First-principles data

monoclinic CdSeO$_4$·H$_2$O [P2$_1$/c, #14], evaluated at temperature T = 300 K / r2SCAN / Γ$_{4ph}$ as a percentage of Γ$_{total}$ for heat-carrying phonons 12 / coherence contribution to lattice thermal conductivity in percent 19
cubic tetracalcium trialuminate (Ca$_4$Al$_6$O$_{13}$) [I$\bar{4}$3m, #217], evaluated at temperature T = 300 K / r2SCAN / Γ$_{4ph}$ as a percentage of Γ$_{total}$ for heat-carrying phonons 6 / coherence contribution to lattice thermal conductivity in percent 7
monoclinic scandium metaphosphate (ScP$_3$O$_9$) [Cc, #9], evaluated at temperature T = 300 K / r2SCAN / Γ$_{4ph}$ as a percentage of Γ$_{total}$ for heat-carrying phonons 9 / coherence contribution to lattice thermal conductivity in percent 22
rhombohedral chromium carbodiimide (Cr$_2$(CN$_2$)$_3$) [R$\bar{3}$c, #167], evaluated at temperature T = 600 K / r2SCAN / Γ$_{4ph}$ as a percentage of Γ$_{total}$ for heat-carrying phonons 11 / coherence contribution to lattice thermal conductivity in percent 5
Fe2GeO4 [I41/a], at 300 K / r²SCAN+U / Γ$_{4ph}$ as a percentage of Γ$_{total}$ for heat-carrying phonons 4 / coherence contribution to lattice thermal conductivity in percent 5
monoclinic CoN$_3$Sr [C2/m, #12], evaluated at temperature T = 300 K / r2SCAN / Γ$_{4ph}$ as a percentage of Γ$_{total}$ for heat-carrying phonons 23 / coherence contribution to lattice thermal conductivity in percent 8
hexagonal lanthanum heptatantalate (LaTa$_7$O$_{19}$) [P$\bar{6}$c2, #188], evaluated at temperature T = 300 K / r2SCAN / Γ$_{4ph}$ as a percentage of Γ$_{total}$ for heat-carrying phonons 26
KBe2(BO3)F2 [R-3c], at 300 K / r2SCAN / Γ$_{4ph}$ as a percentage of Γ$_{total}$ for heat-carrying phonons 11 / coherence contribution to lattice thermal conductivity in percent 10
quadruple perovskite Cu$_3$Fe$_4$HoO$_{12}$, evaluated at temperature T = 300 K / r²SCAN+U / Γ$_{4ph}$ as a percentage of Γ$_{total}$ for heat-carrying phonons 13 / coherence contribution to lattice thermal conductivity in percent 27
trigonal BaGaHSn [P3m1, #156], evaluated at temperature T = 600 K / r2SCAN / Γ$_{4ph}$ as a percentage of Γ$_{total}$ for heat-carrying phonons 25
orthorhombic rubidium barium phosphate (RbBaPO$_4$) [Pnma, #62], evaluated at temperature T = 300 K / r2SCAN / Γ$_{4ph}$ as a percentage of Γ$_{total}$ for heat-carrying phonons 8 / coherence contribution to lattice thermal conductivity in percent 17
hexagonal magnesium cyanamide (MgCN$_2$) [P6$_3$/mmc, #194], evaluated at temperature T = 600 K / r2SCAN / Γ$_{4ph}$ as a percentage of Γ$_{total}$ for heat-carrying phonons 24 / coherence contribution to lattice thermal conductivity in percent 6
dehydroxylated pyrophyllite (Al$_2$O$_{11}$Si$_4$) [P$\bar{1}$, #2], evaluated at temperature T = 300 K / r²SCAN+rVV10 / Γ$_{4ph}$ as a percentage of Γ$_{total}$ for heat-carrying phonons 13 / coherence contribution to lattice thermal conductivity in percent 6
triclinic AuF$_6$Si [P$\bar{1}$, #2], evaluated at temperature T = 300 K / r²SCAN+rVV10 / Γ$_{4ph}$ as a percentage of Γ$_{total}$ for heat-carrying phonons 13 / coherence contribution to lattice thermal conductivity in percent 6
CuV2O6 [C2/c], at 300 K / r2SCAN / Γ$_{4ph}$ as a percentage of Γ$_{total}$ for heat-carrying phonons 12 / coherence contribution to lattice thermal conductivity in percent 16
C4H8Cl2CoO2 [C2/c], at 300 K / r²SCAN+rVV10 / Γ$_{4ph}$ as a percentage of Γ$_{total}$ for heat-carrying phonons 42 / coherence contribution to lattice thermal conductivity in percent 40
monoclinic barium carbonate [P2$_1$/m, #11], evaluated at temperature T = 300 K / r2SCAN / Γ$_{4ph}$ as a percentage of Γ$_{total}$ for heat-carrying phonons 11 / coherence contribution to lattice thermal conductivity in percent 6
cubic C$_3$CsMnN$_3$ [Fm$\bar{3}$m, #225], evaluated at temperature T = 600 K / r2SCAN / Γ$_{4ph}$ as a percentage of Γ$_{total}$ for heat-carrying phonons 34 / coherence contribution to lattice thermal conductivity in percent 22
monoclinic BBaNaO$_3$ [C2/m, #12], evaluated at temperature T = 300 K / r2SCAN / Γ$_{4ph}$ as a percentage of Γ$_{total}$ for heat-carrying phonons 11 / coherence contribution to lattice thermal conductivity in percent 15
triclinic K$_2$O$_8$PdS$_2$ [P$\bar{1}$, #2], evaluated at temperature T = 300 K / r2SCAN / Γ$_{4ph}$ as a percentage of Γ$_{total}$ for heat-carrying phonons 12 / coherence contribution to lattice thermal conductivity in percent 15
rhombohedral silver tantalate [R3c, #161], evaluated at temperature T = 300 K / r2SCAN / Γ$_{4ph}$ as a percentage of Γ$_{total}$ for heat-carrying phonons 20 / coherence contribution to lattice thermal conductivity in percent 19
quadruple perovskite Cu$_3$Fe$_4$GdO$_{12}$, evaluated at temperature T = 600 K / r²SCAN+U / Γ$_{4ph}$ as a percentage of Γ$_{total}$ for heat-carrying phonons 12
monoclinic Cr$_3$O$_8$Rb [C2/m, #12], evaluated at temperature T = 300 K / r²SCAN+U / Γ$_{4ph}$ as a percentage of Γ$_{total}$ for heat-carrying phonons 11 / coherence contribution to lattice thermal conductivity in percent 13
NaYRuH6 [F-43m], at 600 K / r2SCAN / Γ$_{4ph}$ as a percentage of Γ$_{total}$ for heat-carrying phonons 49 / coherence contribution to lattice thermal conductivity in percent 8
cubic Ba$_2$BiO$_6$Sc [Fm$\bar{3}$m, #225], evaluated at temperature T = 300 K / r2SCAN / Γ$_{4ph}$ as a percentage of Γ$_{total}$ for heat-carrying phonons 22 / coherence contribution to lattice thermal conductivity in percent 10
cubic AlF$_6$H$_6$KO$_2$ [Pa$\bar{3}$, #205], evaluated at temperature T = 300 K / r2SCAN / Γ$_{4ph}$ as a percentage of Γ$_{total}$ for heat-carrying phonons 11
rhombohedral MgO$_{24}$Pt$_3$S$_6$ [R3, #146], evaluated at temperature T = 300 K / r2SCAN / Γ$_{4ph}$ as a percentage of Γ$_{total}$ for heat-carrying phonons 11 / coherence contribution to lattice thermal conductivity in percent 25
rhombohedral H$_6$Na$_4$Ru [R$\bar{3}$c, #167], evaluated at temperature T = 300 K / r2SCAN / Γ$_{4ph}$ as a percentage of Γ$_{total}$ for heat-carrying phonons 20 / coherence contribution to lattice thermal conductivity in percent 11
monoclinic zirconium selenite (Zr(SeO$_3$)$_2$) [P2$_1$/c, #14], evaluated at temperature T = 300 K / r2SCAN / Γ$_{4ph}$ as a percentage of Γ$_{total}$ for heat-carrying phonons 13 / coherence contribution to lattice thermal conductivity in percent 25
orthorhombic BaFeO$_{10}$Si$_4$ [P2$_1$2$_1$2, #18], evaluated at temperature T = 300 K / r²SCAN+U / Γ$_{4ph}$ as a percentage of Γ$_{total}$ for heat-carrying phonons 10 / coherence contribution to lattice thermal conductivity in percent 39
anhydrite III (calcium sulfate) [P6$_4$22, #181], evaluated at temperature T = 300 K / r2SCAN / Γ$_{4ph}$ as a percentage of Γ$_{total}$ for heat-carrying phonons 11 / coherence contribution to lattice thermal conductivity in percent 14